Simulation summary

Formula & Symmetry & Method & Remark & E$_f$ [eV per atom] \\
\hline
Ge1 Ni1 Rh2 & Fm$\bar{3}$m & SOGGA & doubtful: it includes the strain energy of another functional's geometry & -0.3 \\
Bi1 Br1 Ca1 Te2 & C2/m & r2SCAN & - & -1.2 \\
Cu4 Ga1 O8 Y3 & C2/m & PBEsol & - & -2.1 \\
Li6Nb2O7 & P-1 & r2SCAN & - & -2.4 \\
Au1 Mg1 O2 & Cmmm & HSE06 & doubtful: it includes the strain energy of another functional's geometry & -1.4 \\
Al3 Co1 Pt1 & P2$_1$/m & PBEsol & - & -0.7 \\
Cd1 Cu4 S8 Sn2 Zn1 & C2 & PBEsol & - & -0.5 \\
Br2 Cs4 O1 & I4/mmm & TPSS & doubtful: it includes the strain energy of another functional's geometry & -1.5 \\